Computed values

An O atom (bonded to 2 Ga and 1 Zn; 3.96 Å from the defect) at an O vacancy (charge 0; the missing O was bonded to 2 In and 1 Ga; nearest metals In at 2.2 Å, In at 2.3 Å, Ga at 2.9 Å, In at 3.0 Å and Zn at 3.4 Å) in amorphous In-Ga-Zn oxide (In:Ga:Zn = 2:3:1) was studied in r²SCAN (remark: such values missed their lab check; a learned potential made the glass; it may ionize in a larger cell), where its ¹⁷O quadrupole coupling C_Q (eQV_zz/h) equals 6.21 MHz and its η_Q equals 0.29.
Within HISS, the N dopant at the O site of amorphous In-Zn-O with cation ratio In:Zn = 1:3 (O site whose first shell was Zn (1.97, 1.99, 2.06 Å) and In (2.22 Å), electron chemical potential at the CBM, atomic chemical potentials set by ½N2 and ½O2) (remark: a learned potential made the glass; not checked against measurements, and a related check on crystals missed; one site in one model) is found to have an E^f (q = +1) of 6.08 eV and an E^f (q = -1) of 3.66 eV.
a 5 ML film of WS2 with layer sequence (AbA)(BcB)(CaC)(AbA)(BcB) (stacking listed bottom to top, anions in uppercase) was studied in r2SCAN+rVV10 (remark: not checked against measurements), where its ΔV (electrostatic potential averaged over atomic sites, layer 2 − layer 1, counted from the bottom) equals -46.4 mV, its transferred electron density Δn from layer 1 (lower) to layer 2 (upper) equals 1.64 ×10¹² cm⁻², its ΔV (electrostatic potential averaged over atomic sites, layer 3 − layer 2, counted from the bottom) equals -54.7 mV, its transferred electron density Δn from layer 2 (lower) to layer 3 (upper) equals 1.69 ×10¹² cm⁻², its ΔV (electrostatic potential averaged over atomic sites, layer 4 − layer 3, counted from the bottom) equals -55.3 mV and its transferred electron density Δn from layer 3 (lower) to layer 4 (upper) equals 1.69 ×10¹² cm⁻².
Within r2SCAN on r2SCAN+rVV10 geometries, 2H-MoS2 (P63/mmc) doped on the Mo site to Nb/(Nb + Mo) = 12.5% (2.3×10²¹ cm⁻³) (charge-neutral periodic doped supercell of the layered bulk, at the pristine r2SCAN+rVV10 lattice parameters) (remark: not checked against measurements) is found to have a SOC correction to E_V − E_F in a rigid-band model of the pristine host at equal hole density of -0.013 eV.
Within ωB97M-V//ωB97X-D3(BJ), the gas-phase dissociative electron attachment e⁻ + RuCp(SiH3)(CO)2 → RuCp(CO)2⁻ + SiH3 (remark: not checked against measurements) is found to have a thermochemical reaction threshold ΔE(0 K) of 1.43 eV.
Within rev-vdW-DF2, Co(0001) with adsorbed CH3C(O)O (remark: this method missed its lab check) is found to have an E_f [CH4(g)/H2O(g)/H2(g) reference] of 1.31 eV.
Within rev-vdW-DF2, Mo(HF)(NH) on β-Mo2N(001) with both Mo and N atoms in the terminating layer (remark: some starts fell apart, so it may be short-lived) is found to have a Bader charge on the adsorbate (net) of -0.35 e, a ΔΦ (after minus before adsorption) at one adsorbate per 1.08 nm² of -0.14 eV and a top harmonic vibrational frequency of the adsorbed species of 3379 1/cm.
Within r2SCAN+rVV10, a loss peak (mostly the O-H stretch of hydrogen-bonded OH bonded to Si; the lower in wavenumber of 2 such) in the infrared difference spectrum (after less before, reacting groups only, field normal to the surface, 20 cm-1 line width) of the step Hf-O-H* + ZrCl4 → Hf-O-ZrCl3* + HCl (earlier: HfCl4 binds at O-H and loses Cl as HCl, then H2O replaces the grafted group's Cl with OH, releasing HCl (three times)) on (101) surface of α-cristobalite SiO2 with 4.9 Q³ silanols/nm² (1.6 nm² surface cell) (remark: not checked against measurements; the product may have lower forms) is found to have an IR intensity loss per cell (equivalent single line of the same peak height) of 71 km/mol.
Within transition-state theory on rev-vdW-DF2//r2SCAN+rVV10, the reaction O-H* + Ru(tmm)(CO)3 → O-Ru(CO)3(tmm·H)* (Ru(tmm)(CO)3 = tricarbonyl(trimethylenemethane)ruthenium) at a full inhibitor layer of (dimethylamino)trimethylsilane (bound by SiMe3(NMe2) + H* → SiC3H9* + C2H7N; 3.4 per nm²), less one molecule per cell, on amorphous InGaZnO4 with 6.9 OH/nm² (surface cell area 1.16 nm², p = 10 Pa) (remark: not checked against measurements; from a constrained structure, not a true saddle; one patch of a glass that a learned potential made; the slab has a lower form; the true top may be higher; with estimated vibrations) is found to have a log10[k(250 °C)/s⁻¹] for the adsorbed precursor state reacting of -6.5.
Within HSE06 ΔSCF on r2SCAN geometries, an O atom (neighbours In at 2.07 Å (which has 5 O), In at 2.11 Å (5 O), In at 2.14 Å (6 O)) in glassy In2O3 (no defects, quench #3) (remark: not checked against measurements; a learned potential made the glass) is found to have an O 1s core-level binding energy shift relative to the O average in the defect-free film of -0.07 eV.
A Ga atom (bonded to 4 O; 3.59 Å from the defect) at an O vacancy holding one H (charge +1; as H on metal; the missing O was bonded to 3 In; nearest metals In at 2.0 Å, In at 2.1 Å, In at 2.2 Å, In at 3.2 Å and Ga at 3.6 Å) in amorphous InGaZnO_x (In/Ga/Zn molar ratio 3/1/1) was studied in r²SCAN (remark: not checked against measurements; a learned potential made the glass; without the cell's charged background, about 0.2 eV higher per unit of positive charge; with the core hole its sign may differ), where its Ga 1s XPS binding energy shift (initial-state approximation) referenced to the mean of all Ga sites in the defect-free film equals 0.16 eV and its initial-state Ga 1s core-level binding energy shift relative to the same atom in the defect-free structure equals 0.04 eV.
Within PBEsol on HSE06 geometries, the H-N pair (H_i–N_O) in monoclinic zirconium(IV) oxide (charge -1, spin 1/2, on the O site with 3 Zr at a mean 2.09 Å, about C1 symmetry, nucleus: Zr with 7 O at 2.09 to 2.27 Å, 3.3 Å from the atom with the most spin) (remark: hardly checked against measurements for such a metal; this charge is never the stable one; much of the isotropic part may be the PAW potential's error; the isotropic part is numerically unsure by about 3 MHz; the orbital term is left out, and may be large; the isotropic part lacks core polarization) is found to have an isotropic component of the ⁹¹Zr hyperfine tensor of 22.3 MHz.